Mn2FeGa (Fm-3m), neutral Mn vacancy, 32-atom cell by PBEsol+DMFT (remark: doubtful: the cell, or its vacuum, may be too small for this result) → largest persistent d-electron local moment in the paramagnet 2.716 Bohr magnetons, largest unscreened (instantaneous) d-shell local moment 3.152 Bohr magnetons
Mn2Cu2N (P4/mmm) by PBEsol+DMFT → largest persistent d-electron local moment in the paramagnet 3.774 Bohr magnetons, largest unscreened (instantaneous) d-shell local moment 3.840 Bohr magnetons